Calculated properties

RPBE predicts that Ru self-diffusion along the coincidence interface of Ru(0001) with N-terminated TiN(111) (matched at 16:13 surface cells, rotated by 13.9°, TiN strained by 0.3% and 0.3%) (remark: the same calculation in r2SCAN missed its lab check; an idealized interface) has an E_f(V_Ru) of 0.64 eV and a Ru self-interstitial formation energy of 4.42 eV.